Simulation summary

We ran r²SCAN on Ba4As2HBr (R-3m) (+3% biaxial strain in the (0001) plane, other dimensions held) (remark: without LO-TO splitting) and found that its top zone-centre optical mode is 558 1/cm.

When TaSi2C3 (P3m1) (+2% uniaxial strain along [0001], other dimensions held) is calculated with MACE-MPA-0 (machine-learned potential) (remark: without LO-TO splitting), the top zone-centre optical mode is 701 1/cm.

When IrRhCdGa (F-43m) is calculated with r²SCAN (remark: without LO-TO splitting), the top zone-centre optical mode is 210 1/cm.

We ran r²SCAN on CaLaGa4 (Imm2) (remark: without LO-TO splitting) and found that its top zone-centre optical mode is 207 1/cm.